Calculated properties

Within r2SCAN meta-GGA, NiPd4Mg5 in P4/mmm is found to have a V/N of 15.3 Å³/atom.

Within vdW-DF3-opt1, an O-on-N substitution (O_{N}) in ZnHf4N2S in P-6m2 (sublattice concentration 1/8) is found to have a near-Fermi-level density of states (DOS, window half-width ≈ 0.4 eV) of 0.339 states/eV per atom.

A Si-on-As substitution (Si_{As}) in Pd7MgAs2Te2 in I4/mmm (sublattice concentration 1/4) was studied in TM (remark: doubtful: it includes the strain energy of another functional's geometry), where its energy of substitution equals 0.12 eV.

Within HSE06 hybrid DFT, the neutral Mg vacancy (V_{Mg}) (next to 3 Au, 1 Mg and 12 Zn) in Zn8AuMg3 in Cm (supercell of 36 atoms) is found to have a near-Fermi-level density of states (DOS, window half-width ≈ 0.4 eV) of 0.215 states/eV per atom.

Within PBEsol+DMFT, Cu2MnMgS4 in I-42m is found to have a maximum dynamically screened moment of a d shell in the paramagnetic state of 3.229 μ_B and a max. d-shell μ_inst of 3.501 μ_B.

Within GGA-PBEsol, a P-on-Se substitution (P_{Se}) (next to 4 Mo) in Chevrel-phase Mo6NaSe8 (sublattice concentration 1/16) is found to have a near-Fermi-level density of states (DOS, window half-width ≈ 0.4 eV) of 0.510 states/eV per atom.

Bi substituting for Te (6-fold site) in BaCaMnTe3 in Cmcm (1 in 18) was studied in r2SCAN+rVV10 (remark: not the ground state), where its cell spin magnetic moment equals 29 μ_B and its maximum local spin moment equals 4.456 μ_B.

Within HISS+SOC, BaSrF2 in R-3m is found to have a calculated energy band gap of 0.00 eV.